We ran hybrid DFT (HSE06) on SrZnTaN<sub>3</sub> [Cc] and found that its computed electronic band gap is 3.71 eV.